Computed values

Task: estimate the PBEsol result for the neutral Al vacancy in TiPt$_2$Al [P4/mmm] (supercell size: 32 atoms).
Answer: average DOS within approximately ±0.4 eV of the Fermi level 0.628 states/eV per atom

Task: estimate the HSE06 result for ZrPd$_9$Sb$_2$ [P4/mmm].
Answer: average DOS within approximately ±0.4 eV of the Fermi level 0.351 states/eV per atom

Q: What does LDA give for ScTiN [Pnma]?
A: The average DOS within approximately ±0.4 eV of the Fermi level is 0.820 states/eV per atom.

Q: What does LDA give for IrRh$_2$Pt [P4/mmm]?
A: The average DOS within approximately ±0.4 eV of the Fermi level is 1.232 states/eV per atom.

Q: What does HISS give for a neutral Si-on-Mg antisite in MgRh2Si [Fm-3m] (32-atom cell)?
A: The average DOS within approximately ±0.4 eV of the Fermi level is 0.369 states/eV per atom.

Q: What does BEEF-vdW give for WRuCu$_2$Al$_6$ [C2]?
A: The average DOS within approximately ±0.4 eV of the Fermi level is 0.469 states/eV per atom.

Task: estimate the N12 result for Fe6BGe2 [P-62m].
Answer: average DOS within approximately ±0.4 eV of the Fermi level 0.785 states/eV per atom, spin polarization near the Fermi level -50.00 % and highest spin moment of any atom 2.187 μB

Q: What does r2SCAN give for W replacing Zr (next to 4 Hf, 4 Zn and 4 Zr) in HfZr$_4$Zn$_3$ [P4/mmm] (1 out of 16)?
A: The average DOS within approximately ±0.4 eV of the Fermi level is 0.775 states/eV per atom.

Task: estimate the vdW-DF2 result for a neutral Pt interstitial in Y6PtIn2 [P-62m] (27-atom cell).
Answer: average DOS within approximately ±0.4 eV of the Fermi level 1.234 states/eV per atom

Q: What does r2SCAN give for Ti replacing Hf in Hf$_2$NbPd$_9$ [P4/mmm] (1 out of 4)?
A: The average DOS within approximately ±0.4 eV of the Fermi level is 0.529 states/eV per atom, the spin polarization near the Fermi level is 49.75 %, the net μ$_{spin}$ per cell is 2.627 μB and the highest spin moment of any atom is 0.854 μB.

Q: What does HISS give for Ba$_3$Co$_4$Ge$_4$ [I$\bar{4}$3m] (remark: doubtful: a missing or small moment may come from starting with too little spin, or none)?
A: The average DOS within approximately ±0.4 eV of the Fermi level is 0.579 states/eV per atom.

Q: What does optPBE-vdW give for 4Ha-niobium diselenide?
A: The average DOS within approximately ±0.4 eV of the Fermi level is 0.751 states/eV per atom.

Q: What does HSE06 give for Y$_4$CoIrPd [P2/m]?
A: The average DOS within approximately ±0.4 eV of the Fermi level is 0.430 states/eV per atom and the mixing energy relative to Y$_4$Ir$_2$Pd and Y$_4$Co$_2$Pd in the R$\bar{3}$m structure is 2.568 meV per atom.

Q: What does optB88-vdW give for Mg3Pd5AuZn3 [Imm2]?
A: The average DOS within approximately ±0.4 eV of the Fermi level is 0.260 states/eV per atom.

Q: What does BLYP give for Sc$_6$PtCu$_5$ [Cmmm]?
A: The average DOS within approximately ±0.4 eV of the Fermi level is 0.793 states/eV per atom.

Q: What does WC give for Cl replacing C (site 2 of 3) in Ti$_8$C$_5$ [R$\bar{3}$m] (doped with 5% chlorine)?
A: The average DOS within approximately ±0.4 eV of the Fermi level is 0.495 states/eV per atom.

Q: What does r2SCAN give for neutral antisite Si on the Fe sublattice (14-fold site) in Fe$_{12}$B$_5$Si [Immm] (supercell size: 36 atoms) (remark: doubtful: the cells may differ in a second way, such as a distortion that only some of them made, so their differences needn't come from the stated change)?
A: The average DOS within approximately ±0.4 eV of the Fermi level is 0.525 states/eV per atom, the spin polarization near the Fermi level is -33.54 %, the net μ$_{spin}$ per cell is 52.05 μB and the highest spin moment of any atom is 2.732 μB.

Task: estimate the HSE06 result for the neutral Sr vacancy in SrLaGe$_4$ [I$\bar{4}$m2] (supercell size: 30 atoms).
Answer: average DOS within approximately ±0.4 eV of the Fermi level 0.261 states/eV per atom

Q: What does LDA give for S replacing C (next to 2 Ge and 2 Si) in Ge$_3$Si$_7$C$_2$ [Cm] (1 out of 6)?
A: The average DOS within approximately ±0.4 eV of the Fermi level is 0.126 states/eV per atom.

Task: estimate the PBEsol+U result for O replacing N (site 6 of 8) in HfZr$_2$Ti$_5$N$_8$ [R3m] (doped with 4.17% oxygen).
Answer: average DOS within approximately ±0.4 eV of the Fermi level 0.387 states/eV per atom

Q: What does r2SCAN give for In replacing Sn in Au$_5$Ag$_5$Sn$_2$ [C2/m] (1 out of 6)?
A: The average DOS within approximately ±0.4 eV of the Fermi level is 0.277 states/eV per atom.

Q: What does HSE06 give for Zr replacing Ta (site 1 of 2) in TaWMoP$_3$ [P$\bar{6}$m2] (1 out of 6)?
A: The average DOS within approximately ±0.4 eV of the Fermi level is 0.347 states/eV per atom.

Task: estimate the BEEF-vdW result for Sr$_2$CuNi$_3$P$_4$ [P$\bar{4}$m2].
Answer: average DOS within approximately ±0.4 eV of the Fermi level 0.484 states/eV per atom

Q: What does HSE06 give for La replacing Sr (site 1 of 2) in Sr$_2$Cu [Pnma] (1 out of 16)?
A: The average DOS within approximately ±0.4 eV of the Fermi level is 0.738 states/eV per atom.

Q: What does HSE06 give for Ca replacing Mg in MgSc$_3$Ni$_2$ [P4/mmm] (doped with 11.1% calcium)?
A: The average DOS within approximately ±0.4 eV of the Fermi level is 0.504 states/eV per atom.

Q: What does HISS give for Hf$_9$TiIn$_2$ [P4/mmm]?
A: The average DOS within approximately ±0.4 eV of the Fermi level is 0.769 states/eV per atom.

Q: What does PBEsol give for F substituting for O in BaSrHfNbO6 [F-43m] (1 in 24)?
A: The average DOS within approximately ±0.4 eV of the Fermi level is 0.268 states/eV per atom.

Q: What does PBEsol give for Li replacing Ru in Ru$_2$Al$_3$ [I4/mmm] (doped with 10% lithium)?
A: The average DOS within approximately ±0.4 eV of the Fermi level is 0.325 states/eV per atom.

Task: estimate the vdW-DF2 result for Fe replacing Co (next to 4 Co and 8 Ni) in WCo$_3$Ni$_4$ [I4/mmm] (1 out of 12).
Answer: average DOS within approximately ±0.4 eV of the Fermi level 1.126 states/eV per atom, spin polarization near the Fermi level -29.98 %, net μ$_{spin}$ per cell 17.58 μB and highest spin moment of any atom 2.623 μB

Q: What does LDA give for Y6Au5Sn [Cmmm]?
A: The average DOS within approximately ±0.4 eV of the Fermi level is 0.757 states/eV per atom.

Task: estimate the SCAN+rVV10 result for Rh replacing Co (site 1 of 3) in UCo$_3$ [C2/m] (1 out of 27).
Answer: average DOS within approximately ±0.4 eV of the Fermi level 1.484 states/eV per atom

Q: What does PBEsol give for Ni replacing Co in hexagonal MnCoGe [P6$_3$/mmc] (1 out of 12)?
A: The average DOS within approximately ±0.4 eV of the Fermi level is 0.775 states/eV per atom, the spin polarization near the Fermi level is -12.70 %, the net μ$_{spin}$ per cell is 34.05 μB and the highest spin moment of any atom is 2.573 μB.